Task: estimate the hybrid DFT (HSE06) result for Ba3Cr2MoO9(10-12) surface (P6_3/mmc) (terminated by half a layer of Ba, with BaO2 beneath, from the bulk band edges).
Answer: valence band maximum below the vacuum level 4.14 eV

Q: What does hybrid DFT (HSE06) give for Ba2H3NO6(20-21) surface (P-62m) (terminated by half a layer of OH, with O beneath, from the bulk band edges)?
A: The valence band maximum below the vacuum level is 6.56 eV.

Task: estimate the hybrid DFT (HSE06) result for CuKNd2S4(001) surface (Cmcm) (KCuS-terminated, with S beneath, from the bulk band edges) (remark: 4f levels left out).
Answer: valence band maximum below the vacuum level 5.31 eV

Task: estimate the DFT (r2SCAN) result for AgFSSr(001) surface (P4/nmm) (terminated by half a layer of Ag, with S beneath, from the bulk band edges).
Answer: valence band maximum below the vacuum level 5.34 eV

Q: What does r2SCAN+U give for the (103) surface of Gd2NiO4 (I4/mmm) (ending in half a plane of O over O and Gd, from the bulk band edges)?
A: The valence band maximum below the vacuum level is 4.48 eV.

Task: estimate the DFT (r2SCAN) result for CsHO8P2Zn2(111) surface (Cmce) (terminated by half a layer of Cs, with 2 O beneath, from the bulk band edges).
Answer: valence band maximum below the vacuum level 6.50 eV

Task: estimate the DFT (r2SCAN) result for Ca2CuF8(010) surface (C2/m) (terminated by 2 F, with Ca2CuF4 beneath, from the bulk band edges).
Answer: valence band maximum below the vacuum level 8.93 eV

Q: What does hybrid DFT (HSE06) give for the (010) surface of C30H28CuN8O6S2 (P-1) (ending in 2 H over 2 C, from the bulk band edges)?
A: The valence band maximum below the vacuum level is 6.50 eV.

Q: What does hybrid DFT (HSE06) give for the (11-1) surface of Ag2GeTe3 (Cc) (ending in half a plane of Ag over Ag and Te, from the bulk band edges)?
A: The valence band maximum below the vacuum level is 5.57 eV.

Q: What does hybrid DFT (HSE06) give for AsNSr3(100) surface (Pnma) (terminated by 2 Sr, with As beneath, from the bulk band edges) (remark: The ionisation energy lies outside the usual range, so it may be wrong)?
A: The valence band maximum below the vacuum level is 1.89 eV.

Task: estimate the DFT (r2SCAN) result for CsLaO8S2(10-1) surface (P2_1/c) (terminated by Cs (out of CsLaO), with O, O, O, S, LaO (out of CsLaO) and 2 O beneath, from the bulk band edges).
Answer: valence band maximum below the vacuum level 6.48 eV

Task: estimate the hybrid DFT (HSE06) result for OSeTe(10-1) surface (P2_1/m) (Te-terminated, with O beneath, from the bulk band edges).
Answer: valence band maximum below the vacuum level 5.71 eV